Calculated properties

Task: estimate the r2SCAN+rVV10 result for a neutral nickel monovacancy (14-fold site) in SrNi₆P₂ in P4/mmm (36-atom cell) (remark: doubtful).
Answer: M_tot per cell 7.011 μ_B

Q: What does HSE06 give for a substitutional phosphorus impurity at the bismuth site in Ga₂SbBi in P4̄m2 (1 in 8)?
A: The calculated highest occupied to lowest unoccupied eigenvalue gap is 0.000 eV.

Task: estimate the LDA result for the (100) surface of Ta4AlSi in I422 (12.4 Å film).
Answer: DOS within ~0.2 eV of EF 0.769 states/eV per atom

Q: What does r2SCAN give for a (001) slab of ZrTiSi in I4/mmm (7.3 Å film)?
A: The vacuum work function is 3.18 eV.